First-principles data

Substitutional niobium on the titanium site in tetragonal zinc orthotitanate was studied in hybrid DFT (HSE06) (remark: further charges may be stable), where its E(+1/0) - E_VBM equals 3.55 eV and its E_CBM - E(+1/0) equals 0.61 eV.
Within hybrid DFT (HSE06), an oxygen vacancy in cubic double perovskite strontium aluminum niobate is found to have an E(+2/+1) - E_VBM of 3.24 eV, an E_CBM - E(+2/+1) of 1.28 eV, an E(+1/0) - E_VBM of 3.90 eV, an E_CBM - E(+1/0) of 0.61 eV, an E(0/−1) - E_VBM of 4.10 eV and an E_CBM - E(0/−1) of 0.41 eV.
Within hybrid DFT (HSE06), substitutional chlorine on the oxygen site in Tm3B5O12 (Pmna, no. 53) (Wyckoff site 4h, x = 0, y = 0.24, z = 0.93) (remark: 4f levels left out) is found to have an E(+1/−1) - E_VBM of 5.92 eV and an E_CBM - E(+1/−1) of 1.25 eV.
O on N's site next to Si on N's site in beta-Si3N4 (P63/m) was studied in hybrid DFT (HSE06) (remark: some electrons of O_N–Si_N(-4) may be the host's own; O_N–Si_N(-4) may not be converged), where its E(−2/−4) - E_VBM equals 5.31 eV and its E_CBM - E(−2/−4) equals 0.47 eV.
Within hybrid DFT (HSE06), Ni on Ga's site in Ga5As3S3 (Pmm2) (site 1a at 0 0 0) is found to have an E(0/−1) - E_VBM of 0.32 eV, an E_CBM - E(0/−1) of 1.39 eV, an E(−1/−2) - E_VBM of 1.47 eV and an E_CBM - E(−1/−2) of 0.25 eV.
Gallium on the copper site in chalcopyrite copper gallium telluride was studied in hybrid DFT (HSE06) (remark: further charges may be stable), where its E(+2/0) - E_VBM equals 0.73 eV and its E_CBM - E(+2/0) equals 0.67 eV.
Within r²SCAN+rVV10 with HSE06 band edges, substitutional lithium on the strontium site in SrCaSe2 (P4/nmm, no. 129) (remark: further charges may be stable) is found to have an E(0/−1) - E_VBM of 0.44 eV and an E_CBM - E(0/−1) of 2.55 eV.
Sn on Bi's site in half-Heusler YPdBi (F-43m) was studied in hybrid DFT (HSE06), where its E(0/−1) - E_VBM equals 0.00 eV and its E_CBM - E(0/−1) equals 0.30 eV.
Substitutional holmium on the cadmium site in B1 cadmium sulfide was studied in hybrid DFT (HSE06) (remark: 4f levels left out), where its E(+1/0) - E_VBM equals 1.24 eV and its E_CBM - E(+1/0) equals 0.00 eV.
Within r²SCAN with HSE06 band edges, substitutional manganese on the molybdenum site in scheelite-type calcium molybdate (remark: further charges may be stable) is found to have an E(+1/0) - E_VBM of 1.61 eV, an E_CBM - E(+1/0) of 3.27 eV, an E(0/−1) - E_VBM of 2.57 eV and an E_CBM - E(0/−1) of 2.31 eV.
Within DD-RSH-CAM, an oxygen vacancy in HZO (P-4m2, no. 115) (at (x, y, z) = (0, 0.5, 0.2), Wyckoff 2g) (remark: further charges may be stable) is found to have an E(+2/0) - E_VBM of 5.22 eV and an E_CBM - E(+2/0) of 1.72 eV.
Within r²SCAN with HSE06 band edges, an oxygen vacancy in aragonite calcium carbonate (on the 8d position, fractional coordinates 0.09, 0.03, 0.82) is found to have an E(−1/−2) - E_VBM of 5.38 eV and an E_CBM - E(−1/−2) of 0.84 eV.
Within hybrid DFT (HSE06), Si on Ga's site next to interstitial H in β-Ga2O3 (C2/m) is found to have an E(+2/0) - E_VBM of 3.99 eV and an E_CBM - E(+2/0) of 0.19 eV.
Substitutional lanthanum on the barium site in barium magnesium carbonate (R-3c, no. 167) was studied in hybrid DFT (HSE06) (remark: further charges may be stable), where its E(+1/−1) - E_VBM equals 4.85 eV, its E_CBM - E(+1/−1) equals 1.42 eV, its E(−1/−2) - E_VBM equals 5.75 eV, its E_CBM - E(−1/−2) equals 0.52 eV, its E(−2/−3) - E_VBM equals 5.77 eV and its E_CBM - E(−2/−3) equals 0.51 eV.
An oxygen vacancy in HTeO3 (Pna21, no. 33) (site at 0.15 0.84 0.22, multiplicity 4, Wyckoff letter a) was studied in hybrid DFT (HSE06), where its E(+2/0) - E_VBM equals 0.62 eV and its E_CBM - E(+2/0) equals 3.34 eV.
Within r²SCAN with HSE06 band edges, substitutional phosphorus on the silicon site in lanthanum oxyorthosilicate (C2/c, no. 15) (Wyck. 8f, x/a = 0.17, y/b = 0.4, z/c = 0.56) (remark: further charges may be stable) is found to have an E(+1/−1) - E_VBM of 4.77 eV and an E_CBM - E(+1/−1) of 0.80 eV.
Within r²SCAN with HSE06 band edges, N on O's site in Ca3SiO (Pnma) (remark: Its formation energy is below zero at every Fermi level, so either the crystal takes up this defect in bulk, or a competing phase that would limit it isn't listed) is found to have an E(0/−1) - E_VBM of 0.00 eV and an E_CBM - E(0/−1) of 0.61 eV.
A germanium vacancy in BaCu2GeS4 (P3121, no. 152) was studied in hybrid DFT (HSE06) (remark: further charges may be stable), where its E(−2/−4) - E_VBM equals 2.30 eV and its E_CBM - E(−2/−4) equals 0.09 eV.
Within DD-RSH-CAM, substitutional bromine on the sulfur site in CuPt2S4 (P2/m, no. 10) (Wyckoff position 2m (0.25, 0, 0.76)) is found to have an E(+1/0) - E_VBM of 0.80 eV and an E_CBM - E(+1/0) of 0.05 eV.
W vacancy in Ca3WO6 (R-3) (site 3a at 0 0 0) was studied in r²SCAN with HSE06 band edges (remark: further charges may be stable), where its E(+3/+2) - E_VBM equals 0.79 eV, its E_CBM - E(+3/+2) equals 4.08 eV, its E(+2/+1) - E_VBM equals 1.64 eV, its E_CBM - E(+2/+1) equals 3.23 eV, its E(+1/0) - E_VBM equals 1.85 eV and its E_CBM - E(+1/0) equals 3.02 eV.
Sb vacancy in SbAsTeSe2 (R3m) was studied in r²SCAN+rVV10 with HSE06 band edges, where its E(0/−1) - E_VBM equals 0.00 eV, its E_CBM - E(0/−1) equals 0.48 eV, its E(−1/−2) - E_VBM equals 0.00 eV, its E_CBM - E(−1/−2) equals 0.48 eV, its E(−2/−3) - E_VBM equals 0.01 eV and its E_CBM - E(−2/−3) equals 0.47 eV.
Substitutional fluorine on the sulfur site in Ge2SeS (P21/m, no. 11) was studied in hybrid DFT (HSE06), where its E(+1/−1) - E_VBM equals 0.98 eV and its E_CBM - E(+1/−1) equals 0.56 eV.
A barium vacancy in Ba2TiOF6 (Cc, no. 9) (site at 0 0.12 0, multiplicity 4, Wyckoff letter a) was studied in r²SCAN with HSE06 band edges (remark: further charges may be stable), where its E(+2/+1) - E_VBM equals 0.75 eV, its E_CBM - E(+2/+1) equals 5.11 eV, its E(−1/−2) - E_VBM equals 2.42 eV and its E_CBM - E(−1/−2) equals 3.44 eV.
Within DD-RSH-CAM, Te vacancy in Ga4GeSb2Te (I-42m) (remark: further charges may be stable) is found to have an E(+2/0) - E_VBM of 0.28 eV, an E_CBM - E(+2/0) of 0.65 eV, an E(0/−2) - E_VBM of 0.86 eV and an E_CBM - E(0/−2) of 0.07 eV.
A zirconium self-interstitial in Ba4Zr3O10 (I4/mmm, no. 139) was studied in r²SCAN with HSE06 band edges, where its E(+4/+3) - E_VBM equals 4.14 eV and its E_CBM - E(+4/+3) equals 0.54 eV.
Substitutional fluorine on the sulfur site in Cu2ZnGeSe2S2 (Pmn21, no. 31) (site at 0 0.34 0.11, multiplicity 2, Wyckoff letter a) was studied in hybrid DFT (HSE06), where its E(+1/−1) - E_VBM equals 0.78 eV and its E_CBM - E(+1/−1) equals 0.67 eV.
N on Se's site in defect chalcopyrite HgAl2Se4 (I-4) was studied in r²SCAN with HSE06 band edges (remark: further charges may be stable), where its E(0/−1) - E_VBM equals 0.90 eV and its E_CBM - E(0/−1) equals 1.51 eV.
Li on Sr's site in Sr3(BO3)P (P63/mmc) (site 4f at 1/3 2/3 0.6) was studied in r²SCAN with HSE06 band edges (remark: further charges may be stable), where its E(0/−1) - E_VBM equals 0.78 eV and its E_CBM - E(0/−1) equals 2.13 eV.
Within hybrid DFT (HSE06), substitutional fluorine on the sulfur site in Hf2N2S (Immm, no. 71) is found to have an E(+1/0) - E_VBM of 2.57 eV, an E_CBM - E(+1/0) of 0.63 eV, an E(0/−1) - E_VBM of 2.91 eV and an E_CBM - E(0/−1) of 0.29 eV.
Within hybrid DFT (HSE06), an arsenic self-interstitial in CaAl2Si2-type BaCd2As2 (remark: further charges may be stable) is found to have an E(+3/+2) - E_VBM of 0.11 eV, an E_CBM - E(+3/+2) of 0.87 eV, an E(+2/+1) - E_VBM of 0.11 eV, an E_CBM - E(+2/+1) of 0.87 eV, an E(+1/−1) - E_VBM of 0.62 eV and an E_CBM - E(+1/−1) of 0.36 eV.
Within r²SCAN with HSE06 band edges, a scandium vacancy in delafossite copper scandium oxide (R-3m, no. 166) (remark: further charges may be stable) is found to have an E(−2/−3) - E_VBM of 0.90 eV and an E_CBM - E(−2/−3) of 2.70 eV.
Within DD-RSH-CAM, sulfur on the zinc site in Cd2ZnS3 (Imm2, no. 44) is found to have an E(+3/+2) - E_VBM of 0.19 eV, an E_CBM - E(+3/+2) of 2.77 eV, an E(+2/+1) - E_VBM of 0.61 eV, an E_CBM - E(+2/+1) of 2.35 eV, an E(+1/0) - E_VBM of 1.33 eV and an E_CBM - E(+1/0) of 1.63 eV.